DFT results

[transition-state theory on HSE06-D3(BJ)//r2SCAN+rVV10] hydroxylated monoclinic ZrO₂ (1̄11) surface with a bridging OH density of 4.5 nm⁻², reaction O-H* + HfCpCl3 → O-HfCl3* + CpH (HfCpCl3 = trichloro(cyclopentadienyl)hafnium), 1.33 nm² supercell, gas pressure 10 Pa (remark: r2SCAN+rVV10 missed its lab check on sticking probabilities; a higher saddle may lie on the way; includes a rearrangement of the surface): log10 of the net rate per site in s⁻¹, ignoring competing reactions (150 °C) = 1.7, log10 of the net rate per site in s⁻¹, ignoring competing reactions (250 °C) = 3.7, log10 of the net rate per site in s⁻¹, ignoring competing reactions (350 °C) = 4.0, log10 of the net rate per site in s⁻¹, ignoring competing reactions (450 °C) = 4.0
[transition-state theory on optB88-vdW//r2SCAN+rVV10] bare W(110) slab, reaction MoCl5 → MoCl4* + Cl* at a full inhibitor layer of benzaldehyde (bound by benzaldehyde → C7H5O* + ½ H2; 2.0 per nm²), 1.48 nm² supercell, gas pressure 10 Pa (remark: not checked against measurements; an unconfirmed saddle; other bonds change too; the inhibitors move aside, over an unknown barrier; the product can fall back, so it assumes a further step that takes 1 s; with estimated vibrations): log10 of the net rate per site in s⁻¹, ignoring competing reactions (250 °C) = -12.8, log10 of the net rate per site in s⁻¹, ignoring competing reactions (400 °C) = -10.6, log10 of the net rate per site in s⁻¹, ignoring competing reactions (550 °C) = -11.2
[transition-state theory on rev-vdW-DF2//r2SCAN+rVV10] amorphous Ta2O5 with 4.7 OH per nm², reaction O-H* + Ru(tmm)(CO)3 → O-Ru(CO)3(tmm·H)* (Ru(tmm)(CO)3 = tricarbonyl(trimethylenemethane)ruthenium), 1.27 nm² cell, gas at 10 Pa (remark: this method missed its lab check on sticking probabilities; a lower path may exist; one patch of a glass that a learned potential made; the product can fall back, so it assumes a further step that takes 1 s; the slab has a lower form): log10 of the net rate per site in s⁻¹, ignoring competing reactions (150 °C) = -7.2, log10 of the net rate per site in s⁻¹, ignoring competing reactions (250 °C) = -8.6, log10 of the net rate per site in s⁻¹, ignoring competing reactions (350 °C) = -9.5, log10 of the net rate per site in s⁻¹, ignoring competing reactions (450 °C) = -10.1
[transition-state theory on r2SCAN+rVV10] bare Ru(0001) slab, reaction CoCp(CO)2 → Co(C5H5)(CO)* + CO* (CoCp(CO)2 = dicarbonyl(cyclopentadienyl)cobalt) at a full inhibitor layer of bis(dimethylamino)dimethylsilane (bound by SiMe2(NMe2)2 → SiC6H17N2* + ½ H2; 1.9 per nm²), 1.57 nm² supercell, gas pressure 10 Pa (remark: not checked against measurements; from a constrained structure, not a true saddle; the inhibitors move aside, over an unknown barrier; the rate leaves out the wait in a deeper state, so may be far too fast; the top may be a constrained point on the way into the layer; with estimated vibrations): log10 of the net rate per site in s⁻¹, ignoring competing reactions (150 °C) = 1.0, log10 of the net rate per site in s⁻¹, ignoring competing reactions (250 °C) = 0.5, log10 of the net rate per site in s⁻¹, ignoring competing reactions (350 °C) = 0.3
[transition-state theory on r2SCAN+rVV10] amorphous Si₃N₄ with surface densities of 4.3 NH₂ and 4.3 NH per nm², reaction Ru(tmm)(CO)3 → Ru(tmm)(CO)2* + CO (Ru(tmm)(CO)3 = tricarbonyl(trimethylenemethane)ruthenium), 1.16 nm² supercell, gas pressure 10 Pa (remark: this method missed its lab check on sticking probabilities; its edge-sharing tetrahedra may be unusually reactive; one patch of a glass that a learned potential made; the slab has a lower form): log10 of the net rate per site in s⁻¹, ignoring competing reactions (150 °C) = -11.9, log10 of the net rate per site in s⁻¹, ignoring competing reactions (250 °C) = -9.6, log10 of the net rate per site in s⁻¹, ignoring competing reactions (350 °C) = -8.1, log10 of the net rate per site in s⁻¹, ignoring competing reactions (450 °C) = -7.0
[transition-state theory on rev-vdW-DF2//r2SCAN+rVV10] bare Cu(111) slab, reaction [C6H4N3]* + HfCp(NMe2)3 → NMe2* + [C6H4N3]Hf(C5H5)(NMe2)2* (HfCp(NMe2)3 = (cyclopentadienyl)tris(dimethylamido)hafnium) at a full inhibitor layer of benzotriazole (bound by benzotriazole → C6H4N3* + ½ H2; 4.7 per nm²), 1.48 nm² supercell, gas pressure 10 Pa (remark: not checked against measurements; a structure isn't fully relaxed; a surface atom is drawn up, over an unknown barrier; from a constrained structure, not a true saddle; the final products' energy is unknown; with estimated vibrations): log10 of the net rate per site in s⁻¹, ignoring competing reactions (150 °C) = -81.5, log10 of the net rate per site in s⁻¹, ignoring competing reactions (250 °C) = -66.9, log10 of the net rate per site in s⁻¹, ignoring competing reactions (350 °C) = -57.1
[transition-state theory on r2SCAN+rVV10] methylated amorphous SiO2 (a model of SiOCH), with 2.8 Si-CH3 and 1.4 OH per nm², reaction O-H* + Ru(EtCp)(dmpd) → O-Ru(EtCp)* + Hdmpd (Ru(EtCp)(dmpd) = (2,4-dimethylpentadienyl)(ethylcyclopentadienyl)ruthenium) at a full inhibitor layer of acetic acid (bound by AcOH + OH* → C2H3O2* + H2O; 0.7 per nm²), 1.45 nm² cell, gas at 10 Pa (remark: not checked against measurements; one patch of a glass that a learned potential made; the slab may have a lower form; the top may be a constrained point on the way into the layer; with estimated vibrations): log10 of the net rate per site in s⁻¹, ignoring competing reactions (150 °C) = -15.8, log10 of the net rate per site in s⁻¹, ignoring competing reactions (250 °C) = -11.9, log10 of the net rate per site in s⁻¹, ignoring competing reactions (350 °C) = -9.4
[transition-state theory on rev-vdW-DF2//r2SCAN+rVV10] m-HfO₂(1̄11) with surface chlorine in both bridging (6.9 nm⁻²) and terminal (2.3 nm⁻²) positions, reaction Cl* + SiMe3(NMe2) → NMe2* + SiMe3Cl (SiMe3(NMe2) = (dimethylamino)trimethylsilane), 1.31 nm² supercell, gas pressure 10 Pa (remark: this method missed its lab check on sticking probabilities; includes the strain of a crowded layer): log10 of the net rate per site in s⁻¹, ignoring competing reactions (150 °C) = -32.3, log10 of the net rate per site in s⁻¹, ignoring competing reactions (250 °C) = -26.8, log10 of the net rate per site in s⁻¹, ignoring competing reactions (350 °C) = -23.0, log10 of the net rate per site in s⁻¹, ignoring competing reactions (450 °C) = -20.3
[transition-state theory on rev-vdW-DF2//r2SCAN+rVV10] Si(100)-(2×1), with one H on each dimer atom, reaction butanal → C4H8O(H)* (in which the surface's Si-H bond parts, with what it took from the surface in brackets), 1.18 nm² cell, gas at 10 Pa (remark: this method missed its lab check on sticking probabilities; with estimated vibrations): log10 of the net rate per site in s⁻¹, ignoring competing reactions (150 °C) = -11.2, log10 of the net rate per site in s⁻¹, ignoring competing reactions (250 °C) = -9.2, log10 of the net rate per site in s⁻¹, ignoring competing reactions (350 °C) = -7.9, log10 of the net rate per site in s⁻¹, ignoring competing reactions (450 °C) = -6.9
[transition-state theory on r2SCAN+rVV10] bare TiN(100), reaction Ru(EtCp)(dmpd) → Ru(dmpd)* + EtCp* (Ru(EtCp)(dmpd) = (2,4-dimethylpentadienyl)(ethylcyclopentadienyl)ruthenium) at a full inhibitor layer of butanal (bound by butanal → C4H7O* + ½ H2; 5.6 per nm²), less one molecule per cell,, 1.78 nm² cell, gas at 10 Pa (remark: not checked against measurements; a structure isn't fully relaxed; a surface atom is drawn up, over an unknown barrier; from a constrained structure, not a true saddle; its electronic state is in doubt; the final products' energy is unknown; with estimated vibrations): log10 of the net rate per site in s⁻¹, ignoring competing reactions (150 °C) = -73.2, log10 of the net rate per site in s⁻¹, ignoring competing reactions (250 °C) = -59.5, log10 of the net rate per site in s⁻¹, ignoring competing reactions (350 °C) = -50.1
[transition-state theory on HSE06-D3(BJ)//r2SCAN+rVV10] amorphous Al2O3 with 7.2 OH per nm², reaction Mo(CO)6 → Mo(CO)5* + CO at a full inhibitor layer of (dimethylamino)dimethyl(octyl)silane (bound by SiMe2(nOct)(NMe2) + H* → SiC10H23* + C2H7N; 2.7 per nm²), 1.11 nm² cell, gas at 10 Pa (remark: not checked against measurements; from a constrained structure, not a true saddle; one patch of a glass that a learned potential made; the final products' energy is unknown; the slab has a lower form; with estimated vibrations): log10 of the net rate per site in s⁻¹, ignoring competing reactions (150 °C) = -72.8, log10 of the net rate per site in s⁻¹, ignoring competing reactions (250 °C) = -58.9, log10 of the net rate per site in s⁻¹, ignoring competing reactions (350 °C) = -49.5
[transition-state theory on rev-vdW-DF2//r2SCAN+rVV10] amorphous Si₂N₂O slab bearing NH₂ (1.7 nm⁻²), OH (3.4 nm⁻²) and NH (3.4 nm⁻²), reaction Ru(tmm)(CO)3 → Ru(tmm)(CO)2* + CO (Ru(tmm)(CO)3 = tricarbonyl(trimethylenemethane)ruthenium) at a full inhibitor layer of (dimethylamino)trimethylsilane (bound by SiMe3(NMe2) + H* → SiC3H9* + C2H7N; 2.5 per nm²), 1.18 nm² supercell, gas pressure 10 Pa (remark: not checked against measurements; a spectator ligand has slipped on or left its metal; from a constrained structure, not a true saddle; its edge-sharing tetrahedra may be unusually reactive; one patch of a glass that a learned potential made; the slab has a lower form; with estimated vibrations): log10 of the net rate per site in s⁻¹, ignoring competing reactions (150 °C) = -30.1, log10 of the net rate per site in s⁻¹, ignoring competing reactions (250 °C) = -24.3, log10 of the net rate per site in s⁻¹, ignoring competing reactions (350 °C) = -20.4
[transition-state theory on optB88-vdW//r2SCAN+rVV10] bare Mo(110), reaction MoOF4 → MoOF3* + F* at a full inhibitor layer of aniline (bound by aniline → C6H6N* + ½ H2; 2.6 per nm²), 1.54 nm² cell, gas at 10 Pa (remark: not checked against measurements; each molecule is taken to wait as the bound ion; its electronic state is in doubt; the adsorbed precursor is ionized, so this holds only at about one per cell; the inhibitors move aside, over an unknown barrier; the product can fall back, so it assumes a further step that takes 1 s; the top may be a constrained point on the way into the layer; with estimated vibrations): log10 of the net rate per site in s⁻¹, ignoring competing reactions (250 °C) = -2.6, log10 of the net rate per site in s⁻¹, ignoring competing reactions (400 °C) = -2.8, log10 of the net rate per site in s⁻¹, ignoring competing reactions (550 °C) = -4.5
[transition-state theory on optB88-vdW//r2SCAN+rVV10] Cu2O(100) with 5.6 bridging OH per nm² (a model of copper's native oxide), reaction [C6H6N]* + Hf(NMe2)4 → NMe2* + [C6H6N]Hf(NMe2)3 (Hf(NMe2)4 = tetrakis(dimethylamido)hafnium) at a full inhibitor layer of aniline (bound by aniline + OH* → C6H6N* + H2O; 4.2 per nm²), 1.43 nm² cell, gas at 10 Pa (remark: not checked against measurements; a surface atom is drawn up, over an unknown barrier; an inhibitor lifts off the surface, over an unknown barrier; from a constrained structure, not a true saddle; the final products' energy is unknown; with estimated vibrations): log10 of the net rate per site in s⁻¹, ignoring competing reactions (150 °C) = -41.4, log10 of the net rate per site in s⁻¹, ignoring competing reactions (250 °C) = -34.5, log10 of the net rate per site in s⁻¹, ignoring competing reactions (350 °C) = -29.8